DFT results

Crystal, Symmetry, System, Functional, Quadrupole coupling constant CQ(²⁷Al) [MHz], net spin within the atom's Voronoi cell [electrons]
wurtzite AlN, P63mc, "S on N's site next to a vacancy of Al, charge -1, spin 1/2, about C1 symmetry, nucleus: Al with 4 N at 1.87 to 1.89 Å, 1.89 Å from the atom with the most spin", DD-PBE0 on HSE06 geometries, 4.56, 0.003